Simulation summary

PBEsol predicts that Ag$_3$NiCo$_2$ (P3m1) has an electronic DOS in a window of about ±0.2 eV centered on the Fermi energy of 1.013 states/eV per atom, an electron spin polarization in an energy window around E$_F$ of -68.77 % and a largest on-site spin moment of 1.775 μ_B.

PBEsol predicts that an isolated sheet of ordered SnSe$_{0.75}$Te$_{1.25}$ has an electronic DOS in a window of about ±0.2 eV centered on the Fermi energy of 0.395 states/eV per atom.

v2-sregTM gives Zr2PtNi (P21/m) an electronic DOS in a window of about ±0.2 eV centered on the Fermi energy of 0.585 states/eV per atom.

vdW-DF3-opt2 predicts that Sc$_4$Sb$_3$Se (Cmmm) has an electronic DOS in a window of about ±0.2 eV centered on the Fermi energy of 0.327 states/eV per atom.